Computed values

With DD-PBE0 on HSE06 geometries, we obtain for Ag substituting for In (Ag_In) in cubic In2O3 (charge -1, spin 1/2, on the In site with 6 O at a mean 2.19 Å, about C2 symmetry, nucleus: In with 6 O at 2.13 to 2.25 Å, 3.43 Å from the atom with the most spin, mean of 2 alike) (remark: the isotropic part lacks core polarization) an A_iso(¹¹⁵In) of -19.8 MHz and a ¹¹⁵In dipolar hyperfine coupling T (A∥ = A_iso + 2T) of 0.28 MHz.